Task: estimate the optB88-vdW//rev-vdW-DF2 result for the reaction AlH3(N(CH3)3)(g) + 1/2 [RhCl3]2(g) → Rh(s) + AlCl3(g) + N(CH3)3(g) + 3/2 H2(g) (remark: this method missed its lab check, putting depositions too far uphill).
Answer: ZPE-uncorrected reaction energy (electronic energies only) -4.55 eV, Gibbs free energy change at 200 °C for gaseous reactants and products each at 1 bar -5.75 eV, Gibbs free energy change at 300 °C for gaseous reactants and products each at 1 bar -5.97 eV and Gibbs free energy change at 400 °C for gaseous reactants and products each at 1 bar -6.20 eV